First-principles data

Crystal; Symmetry; System; Functional; Remark; Result
In2Ga4Te5Se; Cm, no. 8; 2D form, 1 monolayer; r2SCAN+D3(BJ); doubtful; ionization energy 5.3 eV
TiNbGe2Si2; C2, no. 5; -; MACE-MPA-0 (machine-learned potential); -; "shear modulus (Hill average) 111.5 GPa; Young's modulus (Hill average) 275.3 GPa; Poisson's ratio (Hill average) 0.234; longitudinal speed of sound in a polycrystal 7.212 km/s; transverse speed of sound in a polycrystal 4.249 km/s; elastic Debye temperature 564.3 K"
MgLa2O4; Cmce, no. 64; -; r²SCAN; -; "lattice constant a 5.510 Å; lattice constant b 12.47 Å; lattice constant c 5.600 Å"
Ga4AlAs3Sb2; R3m, no. 160; (11-20) surface plane, film 6.2 angstroms in thickness; r²SCAN; -; surface energy 0.6 J/m2
FeRhS4; P2_1/c, no. 14; (010) surface plane, film 8.2 angstroms in thickness; HSE; -; calculated band gap 0.0 eV
Ti3GeN2; P6_3/mmc, no. 194; -; DFT-LDA; -; density of states within about 0.4 eV of the Fermi level 0.461 states/eV per atom
Ti3Co2Ni; C2/c, no. 15; -; r²SCAN; -; "density of states within about 0.4 eV of the Fermi level 0.619 states/eV per atom; energy of mixing from TiCo and TiNi in the Immm structure -3.210 meV/atom"
Ba3NbFe2O9; P-3m1, no. 164; Rh replacing Fe, 1/4 substitution; r²SCAN; -; "density of states within about 0.4 eV of the Fermi level 0.155 states/eV per atom; spin polarisation near the Fermi level -21.33 %; net spin moment of the cell 14.61 μB; largest spin moment on one atom 3.897 μB"
MnAsS4; -; Ge replacing As in a sheet, 1/6 substitution; BEEF-vdW; -; "density of states within about 0.4 eV of the Fermi level 0.242 states/eV per atom; spin polarisation near the Fermi level -36.30 %; net spin moment of the cell 13.34 μB; largest spin moment on one atom 2.576 μB"
SrLaAsS; R3m, no. 160; (11-20) surface plane, film 6.5 angstroms in thickness; SCAN+rVV10; -; electron affinity 2.9 eV
BeZnTe2; Cm; (010) surface, 8.2 Å film; HISS; -; calculated band gap 3.0 eV
BaScSi; P4/nmm, no. 129; Pb replacing Si, 1/8 substitution; r²SCAN; -; "lattice constant a 4.878 Å; lattice constant c 7.540 Å; mean distance from the doped site to its 4 nearest neighbours 2.985 Å; change in volume per atom 2.419 %"
Y3Cu2Al; P4/mmm, no. 123; (110) surface plane, film 9.7 angstroms in thickness; OFR2; -; calculated band gap 0.0 eV
Rb2CaBr4; C2/m; (001) surface, 8.1 Å film; HSE; -; "mean distance to the nearest neighbour 3.012 Å; distance between the film's outermost nuclei 5.400 Å; shortest distance between two atoms 2.850 Å"
Cd2MgZn3S6; Pm, no. 6; -; HSE; doubtful: it includes the strain energy of another functional's geometry; energy of mixing from CdZn2S3 and CdMg2S3 in the R3m structure 2.654 meV/atom
nickel monosilicide; -; (001) slab, ≈8 Å thick, Ni → Co substitution at the outermost Ni sites; r²SCAN; -; work function 4.5 eV
IrRh2Zn; I-4m2, no. 119; (100) surface plane, film 5.7 angstroms in thickness; GGA-PBEsol; -; density of states within about 0.2 eV of the Fermi level 1.166 states/eV per atom
Y3WHf3N8; R-3m, no. 166; -; MACE-MPA-0 (machine-learned potential); -; volume 13 Å³/atom
Pb7SnSe8; P-1, no. 2; neutral Pb vacancy defect (site 2 of 4), 32-atom supercell, referenced to the pure elements; HSE; -; defect formation energy 1.5 eV
Ba2LaRhO6; Fm-3m; -; GGA-PBEsol; without LO-TO splitting; top optical phonon 737 cm-1
Ag2GaAl4; R-3m; (11-20) surface, 6.0 Å film; HSE; -; density of states within about 0.2 eV of the Fermi level 0.250 states/eV per atom
MoWCo3Pt4; Cm; -; GGA-PBEsol; -; net moment 0.3 μB/atom
MgLaNO; Pca2_1, no. 29; -; r2SCAN+D3(BJ)-ATM; -; hole mass (harmonic mean over directions) 0.874 m_e
HfTiInN; P-3m1, no. 164; (10-10) surface plane, film 8.2 angstroms in thickness; r2SCAN+SOC; -; density of states within about 0.2 eV of the Fermi level 0.760 states/eV per atom
Pt3SeS5; Cm, no. 8; 2D form, N = 2 layers; rev-vdW-DF2; doubtful; mean electron mass 0.36 m_e
RhPt2Zn; Cmmm, no. 65; neutral Zn vacancy defect, 32-atom supercell, referenced to the pure elements; BEEF-vdW; doubtful: it includes the strain energy of another functional's geometry; defect formation energy 1.4 eV
SrPdTe; P6_3/mmc, no. 194; neutral Pd vacancy defect, simulation box of 24 atoms; HSE; -; "calculated widest gap near the Fermi level 0.753 eV; calculated gap between filled and empty levels 0.753 eV"
lanthanum vanadate; I4_1/a, no. 88; Cl replacing O, 6.25% Cl substitution; GGA-PBEsol; -; "net spin moment of the cell 1 μB; largest spin moment on one atom 0.622 μB"
SrPtSb; P-6m2; (11-20) surface, 11.3 Å film; r²SCAN; -; work function 3.8 eV
chalcopyrite-ordered In0.5Ga0.5As; -; (110) surface plane, film 6.2 angstroms in thickness; r²SCAN; -; surface energy 0.7 J/m2
Ta4W3Ru; Pmmm; -; MVS; -; density of states within about 0.4 eV of the Fermi level 0.482 states/eV per atom
RuAl12; Im-3, no. 204; (001) surface plane, film 7.5 angstroms in thickness; HSE; -; work function 3.9 eV